DFT results

ordered PbI1.5Cl0.5 (R3); DFT (PBE); formation energy per atom -0.79 eV atom⁻¹
TlFeCl4 (Pmn2_1); DFT (PBE); highest magnetic moment on any atom 3.62 μ_B; magnetization 0.00 T; FM stabilisation energy against the most favourable competing order -4.4 meV per magnetic atom
Mg3TeSeS (Cc); r2SCAN+rVV10; net magnetization 0.00 μ_B/atom
Rb5Co2F12 (P-1); r2SCAN+U; mass per unit volume 3.81 g/cm^3
MnRuP (P-62m); DFT (PBE); highest magnetic moment on any atom 3.19 μ_B; magnetization 0.00 T; absolute value of the spin polarization at E_F 0.0 %; FM stabilisation energy against the most favourable competing order -47 meV per magnetic atom
EuRh2As2 (I4/mmm); r2SCAN meta-GGA; G 30 GPa; Young's modulus (Y) 79 GPa
CsLiCd3O4 (Cm), gap: HSE06, wavelength: 450, thickness: 500; an independent-particle absorption spectrum (r2SCAN, shifted to HSE06's gap); calculated absorption onset relative to the band gap 0.12 eV; refractive index at 450 nm 2.22; birefringence at 450 nm 0.088
dilithium metasilicate (Cmc2_1); the Bethe-Salpeter equation (on r2SCAN's bands); Bethe-Salpeter binding energy E_b of the first singlet exciton 1.249 eV; E(first bright exciton) − E(S_1) 0.000 meV; energy spacing from the lowest singlet exciton (S_1) to the first nondark one 0.000 meV; total oscillator strength f_tot of the first bright exciton 0.55 per nm³; oscillator strength f of the lowest-energy bright exciton, maximized over light polarization 1.6 per nm³; exciton singlet–triplet splitting 244.3 meV
Ce2Ir2In (P4/mbm); r2SCAN meta-GGA; incompressibility 121 GPa
ZnBe2N2 (I4/mmm); r2SCAN+rVV10; Debye sound velocity 2.19 km s⁻¹; longitudinal sound velocity along the fastest direction 11.38 km s⁻¹; minimum sound velocity over all directions 0.67 km s⁻¹; characteristic acoustic impedance of the polycrystalline material 27.1 MRayl; minimum lattice thermal conductivity at 300 K (Cahill model) 1.28 W m-1 K-1
EuNiCuP2 (I-4m2); r2SCAN meta-GGA (remark: the magnetic order is undecided); highest magnetic moment on any atom 6.68 μ_B; magnetization 1.04 T; absolute value of the spin polarization at E_F 45 %; FM stabilisation energy against the most favourable competing order 1 meV per magnetic atom
Sm4Fe3PdO12 (P-1); r2SCAN meta-GGA; cell volume per atom 11.8 Å^3/atom
AgBi2FeS5 (P2/m); r2SCAN meta-GGA; mass per unit volume 5.59 g/cm^3; energy above the convex hull of competing phases 51 meV per atom; E_coh per atom 3.37 eV atom⁻¹
BaLu2NiO5 (Pnma); r2SCAN+U; formation energy per atom -3.12 eV atom⁻¹
FeNiAs2 (P2_1/m); r2SCAN meta-GGA; mass per unit volume 7.72 g/cm^3; energy above the convex hull of competing phases 37 meV per atom; E_coh per atom 3.94 eV atom⁻¹; electronic DOS g(E_F) 0.45 per eV per atom
Co3V3S8 (R-3m); r2SCAN meta-GGA; net magnetization 0.00 μ_B/atom